Computed values

compound	case	method	remark	coverage-induced change in adsorption energy from the clean surface (positive if weaker) [eV]
HI on the (110) surface of molybdenum precovered with 1.7 C6H6 species per nm²	simulation cell of 1.75 nm² in the surface plane	r²SCAN+rVV10//rev-vdW-DF2	the same calculation in rev-vdW-DF2 missed its lab check on clean surfaces; an adsorbed state may be short-lived; the clean surface's cell may differ in width	0.03
CH3C(CH2)NC(ads) on (Ni,Si)-terminated NiSi(111) (Si precoverage = 13.0 atoms/nm²)	simulation cell of 1.16 nm² in the surface plane	RPBE//rev-vdW-DF2	the same calculation in rev-vdW-DF2 missed its lab check on clean surfaces; the surface itself rearranges; the clean surface was searched harder than the layer	0.30